Simulation summary

At the HSE06 on r2SCAN geometries level, a Ga atom (bonded to 4 O at 1.82 to 1.88 Å) (the highest in coupling of 3 such) in a-GaZnO (Ga:Zn = 1:1) (defect-free, quenched sample 5) (remark: such values missed their lab check; a learned potential made the glass) shows a quadrupole interaction constant C_Q of the ⁷¹Ga nucleus of 9.7 MHz.

At the LAK on r2SCAN geometries level, a Ga atom (with a share of the trapped electrons; neighbours O at 1.89 and 1.95 Å; H at 1.62 Å; nearest metal In at 2.61 Å; 1.59 Å from the defect) at an O vacancy with one H 2.6 Å away (charge -1; as H on metal; the missing O was bonded to 1 In, 1 Ga and 1 Zn; the metals nearest to the vacant site are In at 1.5 Å, Ga at 1.6 Å, Ga at 2.6 Å, Ga at 3.5 Å and Ga at 3.6 Å) in am-InGaZnO4 (remark: such values missed their lab check; a learned potential made the glass; the structure isn't a minimum in HSE06; metals trap two of the electrons, and in HSE06 such forms are almost never as stable as charge +1) shows a quadrupole interaction constant C_Q of the ⁷¹Ga nucleus of -24.7 MHz and an EFG asymmetry parameter η of 0.77.

At the DFT-r2SCAN level, a Ga atom (bonded to 5 O; to 6 O without the defect; 2.39 Å from the defect) at interstitial H (charge -1; as a hydroxyl; nearest metals Zn at 2.3 Å, Ga at 2.3 Å, Ga at 2.4 Å, Ga at 2.7 Å and Ga at 3.0 Å) in a-GaZnO (Ga:Zn = 5:1) (remark: such values missed their lab check; a learned potential made the glass; metals trap two of the electrons; includes a lasting rearrangement of the glass) shows a quadrupole interaction constant C_Q of the ⁷¹Ga nucleus of -16.6 MHz and an EFG asymmetry parameter η of 0.39.

At the HSE06 on r2SCAN geometries level, a Ga atom (bonded to 4 O; 3.45 Å from the defect) at an O vacancy holding two H (charge +2; as one H on metal and a hydroxyl; the missing O was bonded to 1 Ga and 3 Zn; nearest metals Ga at 1.7 Å, Zn at 2.1 Å, Zn at 2.3 Å, Zn at 2.9 Å and Ga at 3.4 Å) in amorphous Ga-Zn oxide (Ga:Zn = 1:2) (remark: such values missed their lab check; a learned potential made the glass) shows a quadrupole interaction constant C_Q of the ⁷¹Ga nucleus of 16.5 MHz.

At the DFT-r2SCAN level, a Ga atom (bonded to 4 O and 1 H; to 4 O without the defect; 1.91 Å from the defect) at interstitial H (charge -1; as H on metal; nearest metals In at 1.8 Å, Ga at 1.9 Å, Ga at 2.3 Å, In at 2.6 Å and Ga at 3.7 Å) in a-InGaZnO (In:Ga:Zn = 3:2:1) (remark: such values missed their lab check; a learned potential made the glass; usually not the lowest form at this charge; includes a lasting rearrangement of the glass) shows a quadrupole interaction constant C_Q of the ⁷¹Ga nucleus of -10.0 MHz and an EFG asymmetry parameter η of 0.43.

At the HSE06 on r2SCAN geometries level, a Ga atom (bonded to 4 O; 2.25 Å from the defect) at an O vacancy with one H 2.5 Å away (charge +1; as H on metal; the missing O was bonded to 3 Ga; the metals nearest to the vacant site are Ga at 1.8 Å, Ga at 2.2 Å, Ga at 2.3 Å, Zn at 2.8 Å and Ga at 3.1 Å) in a-InGaZnO (In:Ga:Zn = 1:4:1) (remark: such values missed their lab check; a learned potential made the glass) shows a quadrupole interaction constant C_Q of the ⁷¹Ga nucleus of 31.7 MHz.

According to DFT-r2SCAN, a Ga atom (bonded to 5 O; 3.71 Å from the defect) at an O vacancy holding one H (charge +1; as H on metal; the missing O was bonded to 1 In and 2 Ga; nearest metals Ga at 1.7 Å, In at 2.0 Å, Ga at 2.6 Å, Ga at 3.3 Å and In at 3.4 Å) in amorphous In-Ga oxide (In:Ga = 1:2) (remark: such values missed their lab check; a learned potential made the glass) has a quadrupole interaction constant C_Q of the ⁷¹Ga nucleus of 11.7 MHz and an EFG asymmetry parameter η of 0.33.

According to DFT-r2SCAN, a Ga atom (neighbours O at 1.85, 1.87, 2.03 and 2.08 Å; H at 1.80 Å; nearest metal In at 3.20 Å; 1.8 Å from the defect) at an O vacancy holding one H (charge -1; as H on metal; the missing O was bonded to 2 In and 1 Ga; nearest metals Ga at 1.9 Å, In at 2.2 Å, In at 2.3 Å, In at 3.0 Å and In at 3.6 Å) in a-InGaO (In:Ga = 2:1) (remark: such values missed their lab check; a learned potential made the glass; it may ionize in a larger cell; metals trap two of the electrons, and in HSE06 such forms are almost never as stable as charge +1; includes a lasting rearrangement of the glass) has a quadrupole interaction constant C_Q of the ⁷¹Ga nucleus of -12.8 MHz and an EFG asymmetry parameter η of 0.79.

According to DFT-r2SCAN, a Ga atom (bonded to 4 O at 1.82 to 1.86 Å) (the 3rd highest in coupling of 4 such) in a-GaZnO (Ga:Zn = 2:1) (defect-free, quenched sample 8) (remark: such values missed their lab check; a learned potential made the glass; the sign means little, as η is near 1) has a quadrupole interaction constant C_Q of the ⁷¹Ga nucleus of -11.1 MHz and an EFG asymmetry parameter η of 0.97.

According to LAK on r2SCAN geometries, a Ga atom (bonded to 4 O; 3.55 Å from the defect) at an O vacancy (charge 0; the missing O was bonded to 1 In, 1 Ga and 1 Zn; nearest metals Ga at 1.7 Å, Zn at 1.7 Å, In at 2.9 Å, Ga at 3.1 Å and Ga at 3.2 Å) in a-InGaZnO (In:Ga:Zn = 1:2:1) (remark: such values missed their lab check; a learned potential made the glass; includes a lasting rearrangement of the glass) has a quadrupole interaction constant C_Q of the ⁷¹Ga nucleus of 9.8 MHz.

According to DFT-r2SCAN, a Ga atom (bonded to 4 O; 3.55 Å from the defect) at an O vacancy (charge +2; the missing O was bonded to 1 In, 1 Ga and 2 Zn; nearest metals Ga at 1.9 Å, Zn at 2.3 Å, Zn at 2.3 Å, In at 2.8 Å and Zn at 3.4 Å) in a-InGaZnO (In:Ga:Zn = 1:3:2) (remark: such values missed their lab check; a learned potential made the glass) has a quadrupole interaction constant C_Q of the ⁷¹Ga nucleus of -13.8 MHz and an EFG asymmetry parameter η of 0.86.

At the HSE06 on r2SCAN geometries level, a Ga atom (bonded to 5 O at 1.85 to 2.12 Å) in a-InGaO (In:Ga = 1:1) (defect-free, quenched sample 6) (remark: such values missed their lab check; a learned potential made the glass) shows a quadrupole interaction constant C_Q of the ⁷¹Ga nucleus of -30.9 MHz.

According to HSE06 on r2SCAN geometries, a Ga atom (bonded to 4 O at 1.80 to 1.85 Å) in a-InGaO (In:Ga = 1:5) (defect-free, quenched sample 8) (remark: such values missed their lab check; a learned potential made the glass) has a quadrupole interaction constant C_Q of the ⁷¹Ga nucleus of -11.0 MHz.

At the HSE06 on r2SCAN geometries level, a Ga atom (bonded to 4 O at 1.82 to 1.89 Å) (the highest in coupling of 4 such) in amorphous Ga2O3 (defect-free, quenched sample 8) (remark: such values missed their lab check; a learned potential made the glass) shows a quadrupole interaction constant C_Q of the ⁷¹Ga nucleus of 19.3 MHz.

According to HSE06 on r2SCAN geometries, a Ga atom (bonded to 4 O; 2.80 Å from the defect) at an O vacancy (charge +2; the missing O was bonded to 1 In, 1 Ga and 1 Zn; nearest metals Zn at 2.7 Å, Zn at 2.7 Å, Ga at 2.8 Å, In at 3.1 Å and Ga at 3.6 Å) in amorphous In-Ga-Zn oxide (In:Ga:Zn = 2:1:2) (remark: such values missed their lab check; a learned potential made the glass; includes a lasting rearrangement of the glass; the sign means little, as η is near 1) has a quadrupole interaction constant C_Q of the ⁷¹Ga nucleus of -26.9 MHz.

According to HSE06 on r2SCAN geometries, a Ga atom (neighbours O at 1.85, 1.86 and 1.91 Å; H at 1.55 Å; nearest metal Zn at 2.96 Å; 1.55 Å from the defect) at an O vacancy holding two H (charge 0; as one H on metal and a hydroxyl; the missing O was bonded to 2 In and 1 Ga; nearest metals Ga at 1.9 Å, In at 2.3 Å, In at 2.5 Å, Zn at 3.2 Å and Zn at 3.8 Å) in a-InGaZnO (In:Ga:Zn = 5:1:6) (remark: such values missed their lab check; a learned potential made the glass; it may ionize in a larger cell) has a quadrupole interaction constant C_Q of the ⁷¹Ga nucleus of -26.8 MHz and an EFG asymmetry parameter η of 0.35.